First-principles data

ordered Hf0.5Zr0.5O2 in Pc was studied in an optimally tuned hybrid with spin-orbit coupling, where its calculated band gap equals 6.17 eV. Within HSE06 hybrid DFT, MoVNaO6 in P3 is found to have a calculated band gap of 4.36 eV. Within HSE06 hybrid DFT, Hg3SCNCl2 in I4/mmm is found to have a calculated band gap of 2.96 eV. CdSb2S3I2 in C2/m was studied in HSE06 hybrid DFT, where its calculated band gap equals 1.84 eV.